{"compound": "Si", "space_group": "Fd-3m", "system": "cleavage through a sheet of Be on Si sites in the (111) plane, 1.95 Be per nm² or 1 per 4 primitive cells of the plane, neutral cell, cut between atomic planes 2.36 Å apart, with Be in the crystal before cleaving", "method": "r2SCAN", "Bader charge on Be [e]": 1.41, "minimum Be-Si distance [Å]": 2.185, "sheet-normal dilatation [Å]": 0.00}
{"compound": "atomic O adsorbed on fluorinated β-Ga2O3(010), with 2.9 terminal F and 8.7 bridging F per nm²", "system": "coverage 0.73 per nm²", "method": "RPBE-D3//r2SCAN+rVV10", "remark": "not checked against measurements; the surface is metastable, as it has a lower form; a bond of the surface opens", "E_ads (negative for stable adsorption) [eV]": -1.50, "ΔE_ads relative to ½ O2(g) [eV]": 1.39}
{"compound": "gaseous SnMe3(NSi2H6)", "system": "name: (disilylamido)trimethyltin", "method": "ωB97X-D3(BJ)", "centre-to-ligand Sn–C distance [Å]": 2.125, "Sn–N distance [Å]": 2.048, "smallest C–Sn–C valence angle [deg]": 112, "largest C–Sn–C bond angle [deg]": 113, "minimum C-Sn-N angle [deg]": 105, "maximum C-Sn-N angle [deg]": 107}
{"compound": "Cu", "space_group": "Fm-3m", "system": "free-standing 1.86 nm thick (111) film, 9 atomic layers, with 9 F atoms/nm² adsorbed in an ordered layer on the top face", "method": "RPBE on rescaled r2SCAN geometries", "N(E_F) per atom of the conductor [states/(eV atom)]": 0.322}
{"compound": "Mg substituting for Cu at the (101)[010] symmetric tilt grain boundary in θ-CuAl2", "system": "number of solute atoms per unit GB area = 4.34 nm⁻²", "method": "PBEsol + Landauer transport", "remark": "the same calculation in r2SCAN missed its lab check on pure metals' clean boundaries; a lower structure of the clean boundary exists; the solute changed the boundary's structure; may not be converged", "solute-induced increase in specific grain boundary resistance [fΩ m²]": 0.096, "resistance-area product [fΩ m²]": 0.733, "1 − T̄ (T̄ = mean electron transmission probability) [%]": 42.6, "specific Landauer conductance (per unit area) [×10¹⁵ S/m²]": 0.5810}
{"compound": "MgCl2(10-14) slab", "system": "reaction Mg* + 2 Cl* + 2 PMe3(g) → Mg vacancy + MgCl2(PMe3)2(g) at a top Mg atom (originally bonded to 5 Cl), periodic surface cell, 1.56 nm² in area", "method": "ωB97M-V//r2SCAN+rVV10", "remark": "not checked against measurements", "energy of the overall reaction per atom removed [eV]": 1.38}
{"compound": "rutile TiO2 with 2 Ti replaced by Al and 1 oxygen vacancy in a supercell of 16 formula units", "system": "(001) film, biaxial strain ε = +2%, minimum-energy configuration among those sampled, Cm space group", "method": "r2SCAN+rVV10", "remark": "not checked against measurements; the rutile cell can't hold a distortion that may lower it", "effective number of neighbours coordinating titanium": 5.5, "maximum Ti displacement from the ideal position [Å]": 0.40, "maximum O displacement from the ideal position [Å]": 0.16}
{"compound": "surface reaction SiF2_ads → SiF_ads + F_ads on Mo(110) with 14.3 × 10¹⁴ cm⁻² of preadsorbed Si", "system": "slab area 1.12 × 10⁻¹⁴ cm² per cell", "method": "rev-vdW-DF2", "remark": "not checked against measurements", "reaction energy for separately adsorbed reactants and products [eV]": 0.09}
{"compound": "HfSiO4", "space_group": "#141", "system": "Ge-on-Hf substitution, energetically preferred configuration in each charge state", "method": "r2SCAN", "remark": "not checked against measurements", "defect relaxation volume in charge state -2 at E_F = E_VBM [Å3]": 11.4, "Ω_rel for q = -2 with E_F at the conduction-band minimum [Å3]": 3.4, "rate of change of the formation energy with equibiaxial tensile strain in (001), charge -2, Fermi level at the top of the valence band [meV/%]": -197, "dE_f/dε (uniaxial stress ∥ [100], tensile ε > 0, q = -2, E_F = E_VBM) [meV/%]": -94}
{"compound": "transformation of H2O2 plus GeH2(GeH3)2 into H2O plus GeH2(GeH3)(OGeH3) under aqueous conditions", "system": "undissociated solutes at 1 mol L⁻¹ in pure water, no explicit solvent molecules", "method": "ωB97M-V/C-PCM//B3LYP-D4", "remark": "checked against only a few measurements", "reaction Gibbs energy Δ_rG at 25 °C [kJ mol⁻¹]": -335.0}
{"compound": "β-Si3N4", "space_group": "#176", "system": "Zr-on-Si substitution, charge -1, spin 1/2, about Cs symmetry, nucleus: Zr with 5 N at 2.02 to 2.70 Å, part of the defect and with the most spin", "method": "HSE06", "site spin magnetisation (Voronoi-cell integration) [electrons]": 0.490, "PAW-sphere s spin population of the atom [electrons]": 0.037, "PAW-sphere p spin population of the atom [electrons]": 0.002, "d contribution to the site's PAW-sphere spin magnetisation [electrons]": 0.330, "f-orbital spin population in the atom's PAW sphere [electrons]": 0.001}
{"compound": "(Ca, Si)-codoped w-AlN with Ca on 12.5% and Si on 12.5% of cation sites", "system": "unstressed, disorder represented by a single Al36Ca6Si6N48 quasirandom cell", "method": "LDA", "c-axis longitudinal acoustic velocity with piezoelectric stiffening [km/s]": 10.06}